First-principles data

formula, space group, case, theory, remark, surface energy σ [J m⁻²]
IrSbP(001) surface, P2_1/c, slab thickness = 5.8 Å, PBEsol, -, 1.37
intermetallic Mg3Hf2(11-20) surface, R-3m, slab thickness = 7.9 Å, PBEsol, -, 1.34
Cs2PoCl2Br4(101) surface, I4/mmm, slab thickness = 12.5 Å, SCAN+rVV10, doubtful: it includes the strain energy of another functional's geometry, 0.12
lanthanum yttrium antimonide La5YSb6, C2/m, "(010) slab, slab thickness = 13.6 Å", r2SCAN+SOC, doubtful: it includes the strain energy of another functional's geometry, 1.00